Simulation summary

We ran PBE on TiCrSb2 (P-3m1) (remark: doubtful) and found that its net magnetic moment μ is 0.48 Bohr magnetons per atom. When the (110) surface of EuO (Fm-3m) (5.3 Å film) is calculated with r2SCAN, the net magnetic moment μ is 3.50 Bohr magnetons per atom.